Computed values

According to r2SCAN meta-GGA, Mg2NiSn2 [C2/m] has a number of electrons in occupied 3d states per Ni atom of 9.0, a normalized first moment of the occupied Ni 3d projected density of states about E$_{F}$ of -1.87 eV, a number of electrons in occupied 5s states per Sn atom of 1.6, a normalized first moment of the occupied Sn 5s projected density of states about E$_{F}$ of -7.63 eV, a number of electrons in occupied 5p states per Sn atom of 3.5 and a normalized first moment of the occupied Sn 5p projected density of states about E$_{F}$ of -3.01 eV.
According to r2SCAN meta-GGA, Hf2MoFe3 [R-3m] has a number of electrons in occupied 5d states per Hf atom of 3.1, a normalized first moment of the occupied Hf 5d projected density of states about E$_{F}$ of -2.16 eV, a number of electrons in occupied 4d states per Mo atom of 5.5, a normalized first moment of the occupied Mo 4d projected density of states about E$_{F}$ of -2.48 eV, a number of electrons in occupied 3d states per Fe atom of 6.7 and a normalized first moment of the occupied Fe 3d projected density of states about E$_{F}$ of -2.65 eV.
At the r2SCAN meta-GGA level, Li$_{2}$Hg(HF$_{2}$)F$_{4}$ [C2/m] shows a number of electrons in occupied 5d states per Hg atom of 9.5, a band center ε_5d − E$_{VBM}$ of occupied Hg states of -5.05 eV, a number of electrons in occupied 1s states per H atom of 0.3, a band center ε_1s − E$_{VBM}$ of occupied H states of -6.38 eV, a number of electrons in occupied 2p states per F atom of 5.7 and a band center ε_2p − E$_{VBM}$ of occupied F states of -2.42 eV.
According to r2SCAN meta-GGA, KAuZrS$_{3}$ [P2$_{1}$/m] has a number of electrons in occupied 3p states per K atom of 6.0, a band center ε_3p − E$_{VBM}$ of occupied K states of -14.30 eV, a number of electrons in occupied 5d states per Au atom of 9.5, a band center ε_5d − E$_{VBM}$ of occupied Au states of -4.52 eV, a number of electrons in occupied 4d states per Zr atom of 2.6 and a number of electrons in occupied 3p states per S atom of 4.8.
According to r2SCAN meta-GGA, SrPd$_{2}$In$_{2}$ [C2/m] has a number of electrons in occupied 4d states per Pd atom of 9.4, a normalized first moment of the occupied Pd 4d projected density of states about E$_{F}$ of -2.91 eV, a number of electrons in occupied 5s states per In atom of 1.3, a normalized first moment of the occupied In 5s projected density of states about E$_{F}$ of -5.78 eV, a number of electrons in occupied 5p states per In atom of 2.3 and a normalized first moment of the occupied In 5p projected density of states about E$_{F}$ of -2.42 eV.
According to r2SCAN+U, CuCd$_{2}$V$_{2}$O$_{8}$ [P$\bar{1}$] has a number of electrons in occupied 3d states per Cu atom of 9.2, a band center ε_3d − E$_{VBM}$ of occupied Cu states of -3.39 eV, a number of electrons in occupied 4d states per Cd atom of 9.9, a band center ε_4d − E$_{VBM}$ of occupied Cd states of -6.46 eV, a number of electrons in occupied 3d states per V atom of 2.9 and a band center ε_3d − E$_{VBM}$ of occupied V states of -3.34 eV.
At the r2SCAN+rVV10 level, C$_{17}$H$_{13}$ClCuN$_{2}$O$_{6}$ [P$\bar{1}$] shows a number of electrons in occupied 2p states per C atom of 2.7, a band center ε_2p − E$_{VBM}$ of occupied C states of -5.31 eV, a number of electrons in occupied 2p states per O atom of 4.7, a band center ε_2p − E$_{VBM}$ of occupied O states of -4.09 eV, a number of electrons in occupied 3p states per Cl atom of 1.4 and a band center ε_3p − E$_{VBM}$ of occupied Cl states of -8.41 eV.
According to r2SCAN meta-GGA, Sc$_{6}$GeSe$_{3}$S$_{2}$ [C2/m] has a number of electrons in occupied 3d states per Sc atom of 1.9, a normalized first moment of the occupied Sc 3d projected density of states about E$_{F}$ of -3.26 eV, a number of electrons in occupied 4s states per Ge atom of 1.4, a normalized first moment of the occupied Ge 4s projected density of states about E$_{F}$ of -9.15 eV, a number of electrons in occupied 4p states per Ge atom of 3.4 and a normalized first moment of the occupied Ge 4p projected density of states about E$_{F}$ of -2.47 eV.
At the r2SCAN meta-GGA level, La$_{2}$Pt$_{4}$Al$_{3}$Ge [P$\bar{4}$m2] shows a number of electrons in occupied 3p states per Al atom of 2.0, a normalized first moment of the occupied Al 3p projected density of states about E$_{F}$ of -3.30 eV, a number of electrons in occupied 4s states per Ge atom of 1.4, a normalized first moment of the occupied Ge 4s projected density of states about E$_{F}$ of -9.00 eV, a number of electrons in occupied 4p states per Ge atom of 2.8 and a normalized first moment of the occupied Ge 4p projected density of states about E$_{F}$ of -3.56 eV.
According to r2SCAN+rVV10, Y$_{6}$SnSb$_{2}$Te$_{3}$ [C2/m] has a number of electrons in occupied 5p states per Te atom of 4.6 and a normalized first moment of the occupied Te 5p projected density of states about E$_{F}$ of -4.28 eV.
At the r2SCAN+rVV10 level, Rb$_{2}$YBiTe$_{4}$ [P2/m] shows a number of electrons in occupied 4p states per Rb atom of 6.0, a band center ε_4p − E$_{VBM}$ of occupied Rb states of -10.91 eV, a number of electrons in occupied 4d states per Y atom of 1.8, a number of electrons in occupied 6s states per Bi atom of 2.0, a band center ε_6s − E$_{VBM}$ of occupied Bi states of -10.16 eV and a number of electrons in occupied 6p states per Bi atom of 2.5.
At the r2SCAN meta-GGA level, Ti$_{3}$Ni$_{2}$Rh$_{2}$ [C2/m] shows a number of electrons in occupied 3d states per Ti atom of 2.9, a normalized first moment of the occupied Ti 3d projected density of states about E$_{F}$ of -2.54 eV, a number of electrons in occupied 3d states per Ni atom of 8.8, a normalized first moment of the occupied Ni 3d projected density of states about E$_{F}$ of -2.17 eV, a number of electrons in occupied 4d states per Rh atom of 8.3 and a normalized first moment of the occupied Rh 4d projected density of states about E$_{F}$ of -3.49 eV.